DFT results

PET-OMat-S (machine-learned potential) predicts that a neutral Ba vacancy (site 1 of 2) in Ba3Nb2TiO9 (P-3m1) (30-atom cell, from the pure elements) has a defect formation energy of 3.12 eV. r2SCAN+rVV10 gives tetragonal RhCo(110) (I4₁/amd, No. 141) (9.0 Å film) a work function of 4.54 eV. HSE06 gives tetragonal BaMgBiH(100) (P4/nmm, No. 129) (4.7 Å film) an ionization potential of 3.35 eV. HSE06 gives a Se-on-In substitution (Se_In) in thortveitite-type In₂Ge₂O₇ (1 in 6) (remark: doubtful: a missing or small moment may come from starting with too little spin, or none) a calculated widest gap near the Fermi level of 3.429 eV and a calculated gap between filled and empty levels of 0.000 eV. Experiment gives undoped In2Ge2O7 (C2/m) a band gap of 4.43 eV. EAM (force field) gives orthorhombic Ta₅W(010) (Cmmm, No. 65) (13.8 Å film) a surface energy of 1.99 J/m². r2SCAN+rVV10 gives an Y-on-Sr substitution (Y_Sr) (9-fold site) in Ruddlesden–Popper Sr₄Ti₃O₁₀ (25% Y) (remark: doubtful) a net spin moment of the cell of 0.360 μB and a largest spin moment on one atom of 0.131 μB. PBEsol predicts that a neutral Ca interstitial in CaYZn10 (Pmmm) (24-atom cell, from the pure elements) has a defect formation energy of 2.42 eV. r2SCAN gives monoclinic ordered Mg₀.₅Cd₀.₅S₀.₅Se₀.₅(010) (Pm, No. 6) (14.6 Å film) an electron affinity of 3.83 eV. r2SCAN predicts that monoclinic YSc₂Hf₃C₃N₃ (Cm, No. 8) has a mean distance from N to its 6 nearest neighbours of 2.328 Å and a mean distance from C to its 6 nearest neighbours of 2.327 Å. r2SCAN gives a neutral Si vacancy (5-fold site) in BaFeSi3 (I4mm) (25-atom cell) a density of states within about 0.4 eV of the Fermi level of 0.545 states/eV per atom, a spin polarisation near the Fermi level of -40.06 %, a net spin moment of the cell of 8.772 μB and a largest spin moment on one atom of 2.221 μB. PET-OMat-S (machine-learned potential) gives Sr substituting for Ba in Ba4O3 (P-43m) (1 in 16) a substitution energy of -0.17 eV. r2SCAN predicts that hexagonal Ca₃Ag₃As₂P (P6̄2m, No. 189) has an energy of formation of -0.89 eV per atom.